DFT results

Task: estimate the HISS result for oxygen-vacancy–hydrogen complex near the interface of an amorphous Al2O3 film on amorphous InGaZn4O7 (6.4 Å into the amorphous InGaZn4O7 from interface 1) (remark: one site in one model; shallow levels aren't counted; the passivant doesn't stay bonded at the defect; includes a wider rearrangement of the stack).
Answer: preferred charge state for a Fermi level at the valence band top of amorphous InGaZn4O7 3 e and q(E_F = E_CBM), a-InGaZn4O7 1 e

Q: What does r2SCAN give for an O atom (bonded to 1 In, 2 Ga and 1 Zn; 3.23 Å from the defect) at interstitial H (charge +1; as a hydroxyl; nearest metals In at 2.3 Å, Zn at 2.4 Å, Zn at 2.4 Å, Ga at 2.7 Å and In at 2.8 Å) in InGaZnO4 (amorphous, quench rate = 3 K/ps) (remark: such values missed their lab check; a learned potential made the glass; includes a lasting rearrangement of the glass)?
A: The ¹⁷O quadrupole coupling constant (C_Q) is -2.60 MHz and the quadrupole asymmetry parameter η is 0.57.

Task: estimate the r2SCAN+rVV10 result for BuSH adsorbed on W(110), with half a layer of O in threefold hollows (2×1) (coverage 0.88 per nm², intact) (remark: at best metastable, as a reacted form is lower in r2SCAN+rVV10).
Answer: E_def,surf 0.21 eV, energy cost of distorting the adsorbate from its free geometry to its adsorbed geometry 0.10 eV, adsorbate-surface interaction energy E_int at the adsorbed geometry -1.73 eV and nonlocal dispersion contribution to the adsorption energy -0.57 eV

Q: What does rev-vdW-DF2 give for Ru(acac)2(CO)2 adsorbed on Ru(0001) precovered with 7.5 H per nm² (1.59 nm² cell, acac: acetylacetonate) (remark: this method missed its lab check on clean surfaces)?
A: The ΔE_ads (negative for stable adsorption) is -2.58 eV and the adsorption energy relative to that on the clean surface (positive = destabilized) is 0.30 eV.

Q: What does optB88-vdW//rev-vdW-DF2 give for the reaction cyclo[CH(Si)CHCHCHCH]* → (Cp)* + Si* on Si-terminated NiSi2(111) (remark: not checked against measurements)?
A: The reaction energy with each species adsorbed separately is -0.24 eV.

Q: What does rev-vdW-DF2 with spin-orbit coupling give for 2L MoSSe (SeMoS–SMoSe, AbA BcB stacking) (sites lettered from the bottom, anions in capitals, doped by two symmetric gates, carriers at 300 K, atoms held fixed, steps are vacuum above minus below, each extrapolated to the plane midway between the outermost atoms) (remark: the same calculation in r2SCAN+rVV10 missed its lab check)?
A: The out-of-plane potential step at hole sheet concentration p_s = 3×10¹³ cm⁻² is -63.5 mV, the out-of-plane potential step at hole sheet concentration p_s = 1×10¹³ cm⁻² is -71.3 mV, the out-of-plane potential step at hole sheet concentration p_s = 0.3×10¹³ cm⁻² is -74.3 mV, the electrostatic potential difference across the undoped stack is -75.6 mV, the ΔV at n_e = 0.3×10¹³ cm⁻² is -67.6 mV and the ΔV at n_e = 1×10¹³ cm⁻² is -52.8 mV.

Q: What does HSE06 give for the Fe(Si) defect in alpha-quartz SiO2 (in its lowest form at each charge) (remark: the supercell may bias an open shell's anisotropy; not checked against measurements)?
A: The lowest diagonal component of the elastic dipole tensor in its principal axes, for charge state +1 and a Fermi level at the valence band edge (positive if it swells the crystal) is -1.5 eV, the intermediate principal value of the elastic dipole tensor (positive = expansive) for charge state +1, Fermi level at the VBM is -1.5 eV and the largest elastic dipole eigenvalue at charge +1, Fermi energy at the valence-band maximum (positive if the lattice expands) is -0.1 eV.

Task: estimate the RPBE-D3//r2SCAN+rVV10 result for AlCl3 on clean amorphous Al2O3 (coverage 0.90 per nm², intact) (remark: not checked against measurements; partly dissociated, with a bond stretched by over 18%; one small patch, and a learned potential made the glass; a bond of the surface opens).
Answer: binding energy relative to ½ Al2Cl6 (negative = more stable than ½ Al2Cl6) -2.59 eV

Task: estimate the RPBE-D3//r2SCAN+rVV10 result for AlMe3 adsorbed on bare monoclinic HfO2(001) (coverage 0.95 per nm², reacted: split into AlC2H6 (on Hf and O) and CH3 (on Hf), 1 Al-C bond opened) (remark: not checked against measurements; counts from the monomer, though the vapour can be largely dimers; the surface is metastable, as it has a lower form; other products may be lower).
Answer: adsorption energy with surface reaction, referenced to the gas-phase molecule (exothermic negative) -2.86 eV

Q: What does r2SCAN (VASP) give for Sc substituting for Ga at the (111) coherent twin boundary in GaAs (F-43m) (a rotation twin, charge 0)?
A: The defect relaxation volume away from the fault, in the bulk-like region is 12.0 Å3.

Task: estimate the ωB97M-V//ωB97X-D3(BJ) result for the gas-phase dissociation SiH2BrI⁺ → SiH2Br⁺ + I (remark: not checked against measurements).
Answer: energy change on dissociation at 0 K 1.13 eV

Q: What does ωB97X-D3(BJ) give for the gas-phase insertion NbI5 + SiF2 → Nb(SiF2I)I4?
A: The Hirshfeld charge on Nb in the product is 0.38 e and the Hirshfeld charge on Si in the product is 0.27 e.